Simulation summary

At the r2SCAN level, CuMgBeAlS4 (Pc) shows an electron effective mass for density of states calculations of 0.71 m0, a DOS effective mass m$_d$* for holes of 8.91 m0, a closest approach in energy of the next band to the lowest conduction band in the vicinity of the CBM of 0.19 eV, a lightest principal electron mass of 0.33 m0, a largest principal value of the conduction-band effective mass tensor of 0.78 m0 and an energy separation to the next conduction band at the CBM of 0.26 eV.
At the r2SCAN+rVV10 level, RhPdAuIn₂ (Cmmm) shows a shear modulus G of 39 GPa and a Young's modulus of elasticity of 108 GPa.
According to r2SCAN, the (101) surface of TlCuZn14S16 (I-42m) (remark: may be polar) has a surface energy of 0.56 J/m^2.
At the r2SCAN level, Ta$_2$Ni$_{23}$CuIn$_4$Te$_4$ (Amm2) shows an E$_{form}$ of -0.17 eV/atom.
According to r2SCAN, MnN (P6$_3$/mmc) has an E$_{form}$ of -0.50 eV/atom.
According to r2SCAN+rVV10, a (110)-oriented Na$_3$Ba$_4$CuTe$_4$F$_4$ surface (P-42m) has a surface energy of 0.75 J/m^2.
According to a learned potential, on a structure that the potential relaxed and DFT didn't, Co$_8$Ge$_{15}$B (C2) has a V$_{MLIP}$ (MLIP-relaxed geometry, not DFT-relaxed) of 14.06 A^3/atom, a MLIP formation energy (MLIP-relaxed structure, no DFT relaxation) of -0.058 eV/atom and an energy relative to competing phases from a machine-learning potential, on a geometry optimized with the potential but not with DFT of 103 meV atom⁻¹.
At the r2SCAN level, Cu4In3Si4BS16 (P-4) shows an average volume per atom of 20.5 A^3/atom.